{"formula": "BaLaAgS3", "sg": "No. 63", "case": "uniaxial strain ε = +3% along [001]", "xc": "r²SCAN", "total energy per atom referenced to zero strain [meV per atom]": 5.064, "uniaxial stress σ (positive in tension) [GPa]": 1.993}
{"formula": "rhombohedral ScCuO2", "case": "-2.4% strain along the [1-100] axis, no transverse cell relaxation", "xc": "r2SCAN+D3(BJ)-ATM", "total energy per atom referenced to zero strain [meV per atom]": 5.328, "uniaxial stress σ (positive in tension) [GPa]": -5.725}
{"formula": "ordered GaTe0.5Se0.5", "sg": "No. 187", "case": "uniaxial strain ε = -1.2% along [11-20]", "xc": "vdW-DF2", "total energy per atom referenced to zero strain [meV per atom]": 0.814, "uniaxial stress σ (positive in tension) [GPa]": -0.695}
{"formula": "zincblende beryllium selenide", "sg": "No. 216", "case": "(111) biaxial strain, ε = +1.2%", "xc": "AM05", "total energy per atom referenced to zero strain [meV per atom]": 2.767, "mean in-plane stress σ∥ (positive = tensile) [GPa]": 2.128}
{"formula": "BaCu2GeSe4", "sg": "No. 23", "case": "(001) biaxial strain, ε = -1.5%", "xc": "r²SCAN", "total energy per atom referenced to zero strain [meV per atom]": 2.641, "mean in-plane stress σ∥ (positive = tensile) [GPa]": -1.087}
{"formula": "CoNiTe2O2", "sg": "P4mm", "case": "+2.4% biaxial strain in the (001) plane, other dimensions held", "xc": "PBEsol", "remark": "doubtful", "total energy per atom referenced to zero strain [meV per atom]": 16.80}
{"formula": "Cu2CdHfSe2Te2", "sg": "Fmm2", "case": "+0.5% biaxial strain in the (001) plane", "xc": "LDA", "total energy per atom referenced to zero strain [meV per atom]": 0.218, "mean in-plane stress σ∥ (positive = tensile) [GPa]": 0.304}
{"formula": "Mg2Cd3S4Se", "sg": "No. 44", "case": "(001) biaxial strain, ε = -0.75%", "xc": "r²SCAN", "total energy per atom referenced to zero strain [meV per atom]": 0.415, "mean in-plane stress σ∥ (positive = tensile) [GPa]": -0.363}
{"formula": "KGaSe2", "sg": "C2/c", "case": "+2.4% biaxial strain in the (001) plane", "xc": "r²SCAN", "total energy per atom referenced to zero strain [meV per atom]": 2.617, "mean in-plane stress σ∥ (positive = tensile) [GPa]": 0.538}
{"formula": "ScAlN2", "sg": "R-3m", "case": "+4.5% shear strain between [1-100] and [11-20]", "xc": "PBEsol", "total energy per atom referenced to zero strain [meV per atom]": 10.88, "σ_shear [GPa]": 7.958}
{"formula": "SrZnCdF6", "sg": "P312", "case": "+1% biaxial strain in the (0001) plane", "xc": "AM05", "total energy per atom referenced to zero strain [meV per atom]": 0.720, "mean in-plane stress σ∥ (positive = tensile) [GPa]": 0.735}
{"formula": "PbB2SnO6", "sg": "No. 148", "case": "uniaxial strain ε = +3% along [0001]", "xc": "PET-OMAD-S (machine-learned potential)", "total energy per atom referenced to zero strain [meV per atom]": 2.329, "uniaxial stress σ (positive in tension) [GPa]": 1.961}